Calculated properties

r²SCAN+rVV10 run on a free-standing (001) film of 6 cation layers cut from polar orthorhombic (Pca21) HfO2, polar axis c, at -3% biaxial strain, bare, faces named by its polarization as cut (remark: not checked against measurements; the film left that phase as it relaxed, and what it became depends on the search) finished: surface excess stress per side of the slab, parallel to the 4.86 Å cell axis (negative if compressive) = 2.90 N/m, half the slab's total excess 2D stress perpendicular to the 4.86 Å lattice vector (tensile positive) = 10.09 N/m, abs. excess shear stress (per face, along the 4.86 Å cell axis) = 5.46 N/m